Computed values

Compound	Symmetry	Theory	Result
MgHg4S5	I-4m2	HISS	average volume per atom 24.8 A^3/atom
Cs2SiP2	Ibam	GW (G0W0@r²SCAN)	calculated band gap 2.47 eV
AlCaMg	Imma, orthorhombic	SevenNet-0 (machine-learned potential)	lowest zone-center optical phonon frequency (negative if imaginary) 115.3 cm^-1
Hf3N4Nb	Pmm2, orthorhombic	PBEsol	density 12.43 g/cm3; average nearest-neighbour interatomic distance 2.249 Å; a-axis lattice constant 3.028 Å; unit-cell parameter b 5.748 Å; unit-cell parameter c 5.254 Å; avg. NN distance at the Hf site (6 neighbors) 2.271 Å